r2SCAN+U+rVV10 gives O3-type potassium chromite a total magnetic moment per atom of 0.00 μB/atom.
HSE06+D3 gives RbBaAs (P63/mmc) a total magnetic moment per atom of 0.00 μB/atom.
r2SCAN+rVV10 gives LiTlBi2 (P4/mmm) a total magnetic moment per atom of 0.00 μB/atom.
r2SCAN meta-GGA predicts that Hg2Nb2O7 (P41212) has a total magnetic moment per atom of 0.00 μB/atom.
r2SCAN meta-GGA gives BaPt2P2 (P4/mmm) a total magnetic moment per atom of 0.00 μB/atom.
r2SCAN meta-GGA predicts that KBa2 (P63/mmc) has a total magnetic moment per atom of 0.04 μB/atom.
r2SCAN meta-GGA gives K2Tl2SiTe4 (C2/c) a total magnetic moment per atom of 0.00 μB/atom.
r2SCAN meta-GGA predicts that Li2Pd2H (P4/mmm) has a total magnetic moment per atom of 0.00 μB/atom.
r2SCAN+rVV10 predicts that In3AlSe5S (Pm) has a total magnetic moment per atom of 0.00 μB/atom.
r2SCAN+rVV10 gives Rb2AgRhF6 (Fm-3m) a total magnetic moment per atom of 0.00 μB/atom.
HSE06+D3 gives MgCuAs (Pnma) a total magnetic moment per atom of 0.00 μB/atom.
r2SCAN meta-GGA gives RhTh2N2 (I4/mmm) a total magnetic moment per atom of 0.00 μB/atom.
r2SCAN meta-GGA gives K4MgZnO4 (Pbam) a total magnetic moment per atom of 0.00 μB/atom.
r2SCAN meta-GGA gives Ba2Th3Pd5P5 (P3m1) a total magnetic moment per atom of 0.00 μB/atom.
r2SCAN meta-GGA predicts that LiCuBe (Imma) has a total magnetic moment per atom of 0.00 μB/atom.
HSE06 hybrid DFT predicts that Mg3Al2O6 (C2/m) has a total magnetic moment per atom of 0.00 μB/atom.